At the PBE0-D3(BJ) on r2SCAN+rVV10 geometries level, the reaction Si-O + H2 → Si-H + H-O of one molecule with one Si-O bond in amorphous Si₄O₅N₂ network (one site chosen for a low TS energy: bond length 1.69 Å, Si under attack bound to 3 N and 1 O, departing O bound to 2 Si, ∠Si–O–Si = 94°) (remark: barely checked against measurements; a learned potential made the glass; other bonds change too; probably about 0.2 eV too low, to judge by coupled cluster on molecules) shows a TS energy (relative to the isolated molecule and bare glass) of 1.52 eV and a barrier height from the molecule's lowest-energy configuration adjacent to the bond of 1.62 eV.
According to HSE06 on r2SCAN geometries, BAs (space group F-43m) doped with 5.7×10²⁰ cm⁻³ Mg occupying 1.56% of the B sublattice (regularly spaced neutral dopants, constrained to the pristine r2SCAN cell, no SO coupling) (remark: not checked against measurements) has a valence band maximum relative to the Fermi level in the undoped crystal with the same hole density and a uniform neutralising background of 0.253 eV.
At the TASK level, O interstitial near the amorphous Al₂O₃/amorphous SiO₂ interface (on the amorphous Al₂O₃ side of interface 2 at 0.5 Å, 1 O + 1 Si neighbours in the +1 state and 1 Al + 1 Si in the -2 state) (remark: one site in one model; the defect moves or rebonds away from this site; not converged with the cell's size; the same calculation in HSE06 missed its lab check) shows an effective correlation energy U_eff at charge state 0 of 1.24 eV.
At the ωB97M-V/C-PCM//B3LYP-D4 level, the aqueous cleavage of the Ti-O bond of Ti(OH)3-OSi(OH)3 (a cluster model of a silicate of Ti) by H2O2 (keeping its O-O bond) (3 further explicit waters, etchant at 1 mol/L, a path on which the metal first binds the new group) (remark: this method missed its lab check; includes the metal's uptake of water; the metal may hold too few waters; forms with a further bridge, which can be much lower, were left out) shows a ΔG of INT3 vs. separated reactants (bond intact, new ligand other than H2O on the metal, 25 °C) of -45.4 kJ mol⁻¹, a relative Gibbs energy of TS4 (hydrogen transfer, 25 °C, separated reactants taken as zero) of 3.4 kJ mol⁻¹, a ΔG(INT4) vs. separated reactants, bond intact and a new non-water ligand on the metal, 25 °C of -13.2 kJ mol⁻¹, a Gibbs energy at 25 °C of the fifth transition state, in which the titanium–oxygen bond breaks, measured from the separate reactants of -7.4 kJ mol⁻¹ and a G(product complex) − G(separated reactants) at 25 °C of -13.1 kJ mol⁻¹.